DFT results

NiMnLuGe2 in I-4m2, #119 by AM05 (remark: doubtful: it includes the strain energy of another functional's geometry) → ΔH_mix relative to LuMn2Ge2 (I4/mmm) and LuNi2Ge2 (I4/mmm) 49.79 meV/atom